Within r2SCAN+D4, CuCl2 in Pnnm, no. 58 is found to have a density of 3.45 g/cm³. In experiments on CuCl2 (C2/m), the density is 3386 kg/m³, or 3.386 g/cm³ (298 K).
YFeSi in P4/nmm, no. 129 (non-spin-polarized) was studied in r2SCAN, where its density equals 5.45 g/cm³, its cohesive energy equals 4.98 eV/atom and its states at Fermi level equals 0.77 per eV per atom.
Within r2SCAN+U+rVV10, K2FeCl6 in Fm-3m is found to have a density of 2.63 g/cm³, an energy above competing phases of 38 meV/atom and a states at Fermi level of 0.44 per eV per atom.
NaFe2F6 in C2, no. 5 was studied in r2SCAN+U, where its density equals 3.81 g/cm³.
Within PBE, Ag3NbSe4 in P-43m, no. 215 is found to have a density of 4.98 g/cm³, an energy above competing phases of -62 meV/atom and a cohesive energy of 3.58 eV/atom.
Within r2SCAN, Mo4NiSiB2 in I4/mcm is found to have a density of 8.57 g/cm³, a cohesive energy of 5.91 eV/atom and a states at Fermi level of 0.67 per eV per atom.
YFe2Co3 in P6/mmm, no. 191 was studied in r2SCAN, where its density equals 7.39 g/cm³, its energy above competing phases equals 38 meV/atom, its cohesive energy equals 4.74 eV/atom and its states at Fermi level equals 0.46 per eV per atom.
Cs2NiSbP in P2_1/m, no. 11 was studied in r2SCAN, where its density equals 4.66 g/cm³, its energy above competing phases equals 101 meV/atom and its cohesive energy equals 2.89 eV/atom.
MnFeO2(OH)2 in Fdd2 was studied in r2SCAN, where its density equals 4.44 g/cm³, its energy above competing phases equals 30 meV/atom and its cohesive energy equals 4.54 eV/atom.
Within PBE, SrFe2Si2 in I4/mmm, no. 139 is found to have a density of 4.94 g/cm³, a cohesive energy of 4.48 eV/atom and a states at Fermi level of 0.62 per eV per atom.
Within r2SCAN+rVV10, IrSeI in C2/m, no. 12 is found to have a density of 8.58 g/cm³ and a cohesive energy of 4.15 eV/atom.
LaAuO2F2 in C2/c, no. 15 was studied in r2SCAN, where its density equals 7.44 g/cm³, its energy above competing phases equals 311 meV/atom and its cohesive energy equals 4.78 eV/atom.